Calculated properties

* methylated amorphous SiO2 (a model of SiOCH), with 2.8 Si-CH3 and 1.4 OH per nm², H2 adsorbed on a full inhibitor layer of octylphosphonic acid (bound by OctPO3H2 + OH* → PC8H18O3* + H2O; 0.7 per nm²), 1.45 nm² cell: transition-state theory on HSE06-D3(BJ)//r²SCAN+rVV10 (remark: r2SCAN+rVV10 missed its lab check on layers' densities and losses; one patch of a glass that a learned potential made; the slab may have a lower form) Arrhenius E_des for intact molecular desorption at 250 °C 0.07 eV, lg(k_des/s⁻¹), molecular desorption, T = 150 °C 12.0, lg(k_des/s⁻¹), molecular desorption, T = 250 °C 12.2, lg(k_des/s⁻¹), molecular desorption, T = 350 °C 12.3, lg(k_des/s⁻¹), molecular desorption, T = 450 °C 12.4